First-principles data

With BEEF-vdW on rev-vdW-DF2 geometries, we obtain for an ordered monolayer of the silanetriol C10H7F17O3Si (O-H* + R-Si(OH)3 → O-Si(OH)2R* + H2O, R = 1H,1H,2H,2H-perfluorodecyl) on hydroxyl-covered m-ZrO$_2$($\bar{1}$11) bearing 4.5 bridging OH/nm² (2.25 × 10¹⁴ molecules/cm², 1 per cell) (remark: this kind of calculation missed its lab check; such changes were mostly too negative; the silanes aren't cross-linked; protons moved, so the layer isn't quite the equation's product; includes a rearrangement of the surface) a change in work function on coating (the step in the vacuum level, with no band bending) of 0.38 eV.
Calculations on the elementary step MoF$_6$* → MoF$_5$* + F* on B-covered Mo(110) with 23.2 preadsorbed B atoms per nm² (surface cell area 1.12 nm²) with harmonic transition-state theory on RPBE//rev-vdW-DF2 (remark: only an estimate, as no saddle converged) yield a log10 of the forward rate constant in s⁻¹ (200 °C) of 12.7, a log10 of the forward rate constant in s⁻¹ (300 °C) of 12.8, a log10 of the forward rate constant in s⁻¹ (400 °C) of 12.8 and a log10 of the reaction probability per collision from the gas (300 °C) of -1.2.
With r²SCAN on HSE06 geometries, we obtain for Mn on Si's site in zinc-blende SiGe in F-43m (an ordered alloy, charge -2, spin 5/2, about Td symmetry, nucleus: Ge with 4 Si at 2.39 to 2.41 Å, 6.06 Å from the atom with the most spin, mean of 12 alike) (remark: a mean over unlike nuclei or directions; the isotropic part lacks core polarization) an isotropic ⁷³Ge hyperfine coupling a of -1.36 MHz and an axial ⁷³Ge hyperfine coupling b (A∥ = a + 2b) of -0.12 MHz.
With r²SCAN+rVV10, we obtain for Zn/Sn co-doped zinc-blende AlN (12.5% Zn and 12.5% Sn, as fractions of cation sites) (relaxed lattice parameters and positions (zero stress), one Al$_{36}$Zn$_6$Sn$_6$N$_{48}$ SQS, no configurational averaging) a volume per cation site of 22.17 Å³.
Calculations on the vacancy-F pair (VO–FO) in zirconium silicate in I4$_1$/amd, tetragonal (charge 0, spin 1/2, about Cs symmetry, nucleus: Zr with 7 O at 2.08 to 2.29 Å and 1 F at 2.09 Å, 4.37 Å from the atom with the most spin) with r²SCAN on HSE06 geometries (remark: hardly checked against measurements for such a metal; this charge is never the stable one; the orbital term is left out, and may be large; the isotropic part lacks core polarization; in a test radical the isotropic part was over 25% off the all-electron value) yield an axial ⁹¹Zr hyperfine coupling b (A∥ = a + 2b) of -1.13 MHz.
Calculations on the O-La pair (OF–LaCa) in calcium fluoride in Fm$\bar{3}$m, cubic (charge 0, C3v symmetry, local vibrational mode: the only one, mainly a stretch of La-O) with r²SCAN yield a share of the mode's kinetic energy (on the defect's O) of 0.77, a share of the mode's kinetic energy (on a La 2.18 Å from the defect's O) of 0.04 and an angle of the motion from a ⟨111⟩ direction (for the defect's O) of 0 degrees.
Calculations on a SnS-type SiGeSeTe monolayer with Si and Te on top and Ge and Se on the bottom (PE phase, fixed FE cell) with HSE06 on r²SCAN+rVV10 geometries (remark: not checked against measurements) yield an energy relative to the polar form of 247.23 meV per 4-atom cell.
With LDA, we obtain for MoSSe bilayer sliding from AbA BcB to AbA CaC stacking, lower layer S-Mo-Se and upper layer Se-Mo-S from the bottom (8 GPa pressure applied perpendicular to the layers, first letter is the lowest site, anion sites in capitals) (remark: not checked against measurements) a 2D elastic constant C11 of one layer of 135.2 N/m and a 2D elastic constant C12 of one layer of 29.4 N/m.